Task: estimate the r2SCAN+rVV10 result for the reaction Sn-O + NH3 → Sn-NH2 + H-O of one molecule with one Sn-O bond in a-ZnSnO3 (for cleavage of an individual 1.96 Å Sn–O bond chosen for a low-lying transition state, target Sn bearing 5 O, departing O shared by 1 Sn and 2 Zn at 110° and 112° to that bond) (remark: this method missed its lab check on reaction energies; a learned potential made the glass; other bonds change too; the search is unsure in glasses with a metal; the attacked bond doesn't fully break; includes a lasting rearrangement of the glass).
Answer: reaction energy (from the free gas and the empty glass, negative if favourable) 0.34 eV

Q: What does HSE06-D3(BJ)//r2SCAN+rVV10 with a ωB97M-V cluster correction give for the etch step (*Si)2(*SiF)SiF + F(g) → (*Si)2SiF2 + *SiF• (F• breaking the Si-Si dimer bond; biaxially strained by -2%) on F-Si(100) surface (2×1, 1 F on each dimer atom) (cell area 1.14 nm²) (remark: not checked against measurements)?
A: The reaction energy (from the separated reactants to the product) is -3.87 eV.

Q: What does rev-vdW-DF2 give for the reaction CH3N(CH2)CHC(CH2)O* → CH3N(CH)CHC(CH2)O* + H* on Ni/Si-terminated NiSi(010) (axes b < a < c) (remark: not checked against measurements)?
A: The reaction energy (each species adsorbed separately) is 0.36 eV.

Q: What does rev-vdW-DF2//r2SCAN+rVV10 give for the reaction SnH3* + H* → SnH2* + H2(g) (elimination from an adsorbed fragment; the group's H leaves with the other site's H) at two bonded surface atoms (Ge-SnH3 and Ge-H) on otherwise H-covered Ge(110) (1.36 nm² cell) (remark: not checked against measurements)?
A: The reaction energy (to the separated products) is 0.80 eV, the reaction energy (to the adsorbed products, before desorption) is 0.74 eV and the desorption energy of the gaseous product is 0.07 eV.

Q: What does RPBE//rev-vdW-DF2 give for the reaction Ni(dmap)2* + H* → Ni(dmap)* + Hdmap* on Al-terminated NiAl(100) (Hdmap: 1-dimethylamino-2-propanol, dmap: 1-dimethylamino-2-propoxide) (remark: this method puts whole depositions too far uphill; a bond is so stretched that an adsorbate may be little more than its pieces)?
A: The reaction energy (each species adsorbed separately) is 0.45 eV.

Q: What does ωB97M-V//r2SCAN+rVV10 give for the ligand transfer F* + HCOOH → HCOO* + HF, which hands HCOO to a top Zr atom (originally bonded to 6 F) on β-ZrF4(-111) (1.80 nm² cell) (remark: not checked against measurements; the product has a lower form)?
A: The reaction energy (from the separated reactants to the separated products) is 0.60 eV and the desorption energy of the gaseous product is 0.30 eV.

Task: estimate the rev-vdW-DF2 result for CNC(CH3)NC(ads) → CNC(CH2)NC(ads) + H(ads) on the Ni(111) surface (remark: not checked against measurements).
Answer: reaction energy (each species adsorbed separately) 0.64 eV

Task: estimate the RPBE//rev-vdW-DF2 result for dissociation of adsorbed SiBrI3 into SiI3* and Br* on Si-terminated Mo5Si3(110) (remark: not checked against measurements).
Answer: reaction energy (each species adsorbed separately) -0.23 eV

Q: What does r2SCAN+rVV10//rev-vdW-DF2 give for the reaction HCOOH* → HCO* + OH* on Rh(211) precovered with 1.7 (MeCp) per nm² (supercell area of 1.78 nm²) (remark: not checked against measurements; the layer rearranges into a lower form than its reference; the layer has a lower arrangement that the search missed; the slab's lower magnetic state isn't used)?
A: The reaction energy (each species adsorbed separately) is -0.72 eV.

Q: What does optB88-vdW//rev-vdW-DF2 give for Ti(CH3)Cl2* dissociation to Ti(CH3)Cl* + Cl* on the Ti5Si3(0001) surface exposing both Si and Ti (remark: this method puts whole depositions too far uphill; the program warned about an electronic state)?
A: The reaction energy (each species adsorbed separately) is -0.49 eV.

Q: What does r2SCAN+rVV10//rev-vdW-DF2 give for cyclopentadienyl transfer from adsorbed Al(CH3CH(CH2)CH3)(Cp) to the Al/Ru-terminated RuAl(110) surface to leave adsorbed Al(CH3CH(CH2)CH3) (remark: this method puts whole depositions too far uphill; an adsorbate's ring lies on the surface, and has nearly left its metal; the slab's lower magnetic state isn't used)?
A: The reaction energy (each species adsorbed separately) is -0.55 eV.

Q: What does r2SCAN+rVV10//rev-vdW-DF2 give for SiH3Cl* → SiH2Cl* + H* on Cl-precovered, Si-terminated tetragonal WSi2(112) (8.0 Cl/nm²) (supercell area of 1.24 nm²) (remark: not checked against measurements; the surface itself rearranges; the layer rearranges into a lower form than its reference; the layer rearranges into a higher form than its reference, and a lower one may exist; the layer has a lower arrangement that the search missed; may include a further rebuilding of the surface)?
A: The reaction energy (each species adsorbed separately) is 0.07 eV.

Q: What does rev-vdW-DF2//r2SCAN+rVV10 give for the etch step (*N)(*O)2SiF + H2O(g) → (*O)2SiF(OH) + *NH (H2O breaking the Si-N back bond) on amorphous Si2N2O with 1.7 NH2, 3.4 OH and 3.4 NH per nm² (at the Si that starts bonded to F at 1.59, O at 1.62, O at 1.62 and N at 1.70 Å, whose 1.70 Å bond breaks, 1.18 nm² cell) (remark: not checked against measurements; its edge-sharing tetrahedra may be unusually reactive; one patch of a glass that a learned potential made; one site of one small amorphous model; the path runs on past a lower adduct; the surface is metastable, as it has a lower form)?
A: The reaction energy (from the separated reactants to the product) is -0.17 eV.

Task: estimate the rev-vdW-DF2 on r2SCAN+rVV10 geometries result for the reaction Ga-O + NH3 → Ga-NH2 + H-O of one molecule with one Ga-O bond in a-Ga2O3 (mean value for 3 representative bonds) (remark: the same calculation in r2SCAN+rVV10 missed its lab check on reaction energies; a learned potential made the glass; the search is unsure in glasses with a metal; at some sites the attacked bond doesn't fully break; at some sites it includes a lasting rearrangement of the glass).
Answer: reaction energy (from the free gas and the empty glass, negative if favourable) 1.10 eV

Q: What does optB88-vdW//rev-vdW-DF2 give for the splitting of H2* into 2 H* on Al-terminated Al3Ta(110) with C precoverage of 10.0 per nm² (supercell area of 1.4 nm²) (remark: not checked against measurements; the surface itself rearranges; the layer rearranges into a lower form than its reference; may include a further rebuilding of the surface; the products may have a lower form, or attract)?
A: The reaction energy (each species adsorbed separately) is -0.76 eV.

Q: What does RPBE//rev-vdW-DF2 give for the reaction Cu(CH3CH(CH2)CH3)* + H* → Cu* + CH3CH(CH3)CH3* on Al/Cu-terminated θ-CuAl2(101) (remark: this method puts whole depositions too far uphill; a bond is so stretched that an adsorbate may be little more than its pieces)?
A: The reaction energy (each species adsorbed separately) is -0.81 eV.

Q: What does r2SCAN+rVV10 give for the ligand transfer O* + SiF4 → O-SiF3* + F*, which hands F to a top Zr atom (originally bonded to 6 O) on ZrO2(-111) (monoclinic phase, bare surface) (1.33 nm² supercell) (remark: not checked against measurements; the ligand ends on another atom)?
A: The reaction energy (from the separated reactants to the product, at the best site found) is -2.20 eV.

Task: estimate the rev-vdW-DF2 result for the reaction ZrCp2Cl2* + AlI2* → ZrCp2Cl* + AlClI2* on Al-terminated D023-ZrAl3(110) (remark: this method puts whole depositions too far uphill).
Answer: reaction energy (each species adsorbed separately) -0.46 eV

Task: estimate the optB88-vdW//rev-vdW-DF2 result for BH3* → BH2* + H* on Mo(110) already carrying 6.2 × 10¹⁴ I adatoms/cm² (supercell area of 1.12 nm²) (remark: not checked against measurements).
Answer: reaction energy (each species adsorbed separately) -0.32 eV

Task: estimate the rev-vdW-DF2 result for N2O* → N2* + O* on Ir(111) precovered with 1.9 hfac nm⁻² (1.61 nm² cell, hfac: hexafluoroacetylacetonate) (remark: not checked against measurements).
Answer: reaction energy (each species adsorbed separately) -2.14 eV

Task: estimate the RPBE//r2SCAN+rVV10 result for the reaction H* + H* → H2(g) (recombinative desorption) at two bonded surface atoms (Ga-H and P-H) on (110)-oriented GaP surface, otherwise free of adsorbates (cell area 1.25 nm²) (remark: not checked against measurements).
Answer: reaction energy (to the separated products) 0.18 eV

Q: What does r2SCAN+rVV10//rev-vdW-DF2 give for CH3N(C)CHCNC(ads) → CH3N(C)CHC(ads) + CN(ads) on Co(0001) (remark: not checked against measurements)?
A: The reaction energy (each species adsorbed separately) is -0.55 eV.

Q: What does r2SCAN+rVV10 give for the reaction Si-O + CH3OH → Si-OCH3 + H-O of one molecule with one Si-O bond in porous organosilicate glass (SiCOH) with two methyl groups to three Si (modelled as Si27C18O45H54) (at one 1.61 Å bond picked as typical, with the attacked Si bonded to 4 O, and the leaving O to 2 Si at an angle of 143° to the bond) (remark: this method missed its lab check on reaction energies; the glass is a bond-switching model)?
A: The reaction energy (from the free gas and the empty glass, negative if favourable) is 0.07 eV.

Q: What does rev-vdW-DF2 give for the reaction WO(OH)Cl2* + H* → WOCl2* + H2O* on W(110) (remark: this method puts whole depositions too far uphill)?
A: The reaction energy (each species adsorbed separately) is 1.22 eV.